1. PNH₃Cl₃ (P2₁/m): r²SCAN+D4 density 2.02 g/cm³, energy above competing phases 97 meV/atom
2. ScRe₂O₆ (P2₁/c): PBE energy of formation -2.1 eV per atom
3. Sr₃CrN₃ (P6₃/m): r²SCAN density 4.33 g/cm³, energy above competing phases -44 meV/atom, cohesive energy 4.30 eV/atom, states at Fermi level 0.124 per eV per atom
4. NaCuFe2Se4 (Cm): r²SCAN+rVV10 calculated band gap 0.6 eV
5. ThInSn (I4₁/amd): PBE density 9.22 g/cm³, energy above competing phases 19 meV/atom, cohesive energy 4.37 eV/atom, states at Fermi level 0.74 per eV per atom
6. CoF₃ (cobalt(III) fluoride) (Cmmm): HSE06 largest atomic moment 3.23 μB, magnetisation 0.00 T, lead of parallel spins over the best other order -137 meV per magnetic atom [expt.: CoF3 (R-3c): ordered moment = 4.4 μB (for Co, 4.2 K)]
7. Li6TlNbO6 (R-3m): r²SCAN volume 10 Å³ per atom
8. MgAlSiN₃ (Cc): PBE volume 11 Å³ per atom
9. Mn₃Co₆Sn₂As (Immm): r²SCAN volume 13 Å³ per atom
10. YScGe2 (Amm2): r²SCAN bulk modulus 90 GPa
11. HfZr₂Te₃S₂ (R3̄m), spin polarization neglected: r²SCAN+rVV10 energy of formation -1.4 eV per atom
12. Mo₆IrSi (Pm3̄): PBE density 10.88 g/cm³, energy above competing phases 24 meV/atom, cohesive energy 6.44 eV/atom, states at Fermi level 0.51 per eV per atom